| Formula | Symmetry | Functional | Remark | Result |
|---|---|---|---|---|
| MgBi2Te4 | R-3m | perturbation theory (r²SCAN) | - | AMSET input high-frequency relative permittivity 15.9 |
| Bi2Ba5O2 | C2/m | r²SCAN+rVV10 | - | enthalpy of formation -1.8 eV/atom |
| ordered Mg0.75Zn0.25Te | I-42m | DFT (r2SCAN) | - | calculated smallest direct gap 2.67 eV |
| cubic BiRb3 | - | r²SCAN+rVV10 | - | shear modulus of elasticity 7 GPa; Young's modulus E 17 GPa |
| Mn2Fe5Al | P4/mmm | DFT (r2SCAN) | - | TDDFT reflectance at 58.4 nm 9.2 %; TDDFT reflectance at 30.4 nm 0.44 %; 1/α at 58.4 nm (TDDFT) 10.0 nm; 1/α at 30.4 nm (TDDFT) 27.0 nm |
| AlSiSe3 | P-31m | HSE06+D3 | - | orientation-averaged phonon thermal conductivity at 300 K excluding phonon-isotope scattering (BTE with the HSE06 hybrid functional) 10.10 W m-1 K-1 |
| AlCu2S3 | Cc | r²SCAN+rVV10 | without scattering by electrons; metallic, and in good metals electrons carry most of the heat; the lattice part leaves out scattering by electrons, so may be too high | lattice contribution to the thermal conductivity along a at 300 K (Boltzmann transport, r2SCAN functional) 11.62 W m-1 K-1; phonon thermal conductivity along b at 300 K from r²SCAN Boltzmann transport calculations 10.34 W m-1 K-1; r2SCAN BTE lattice thermal conductivity along c at 300 K 11.98 W m-1 K-1; directionally averaged lattice thermal conductivity κ_l at 300 K for a monoisotopic composition (Peierls–Boltzmann equation, r2SCAN) 11.30 W m-1 K-1; phonon thermal conductivity κ_ph in the direction where it is highest, from the Boltzmann equation with r2SCAN at 300 K 12.15 W m-1 K-1 |
| Mn4Zr3Ge4 | Immm | DFT (r2SCAN) | - | bulk modulus 110 GPa |
| half-Heusler SnAuMn | - | DFT (r2SCAN) | - | enthalpy of formation -0.3 eV/atom |
| ZrTlF5 | P21/c | r²SCAN+rVV10 | - | bulk modulus 48 GPa |
| Sc2PS | R-3m | DFT (r2SCAN) | - | r2SCAN electron-phonon resistivity at 300 K in the lowest-resistivity direction, including any SOC correction 14.05 μΩ·cm |
| Sr2BaO3 | P-3m1 | DFT (r2SCAN) | - | total magnetic moment per atom 0.0 μB per atom |